DFT results

K2ZrTaO6 (Fm-3m, no. 225), (001) in-plane biaxial strain of +0.75%; HSEsol; N(E) within ~0.2 eV of EF 0.433 states/eV per atom; energy relative to the unstrained structure 2.056 meV/atom; average in-plane normal stress (+ tensile, − compressive) 3.189 GPa